First-principles data

Pb2GeSi7 (Imm2) was studied in GGA-PBEsol, where its E_form equals 0.24 eV atom⁻¹.
Within HSE06, NiAlP (F-43m) is found to have a volume of 13.3 Å³ per atom.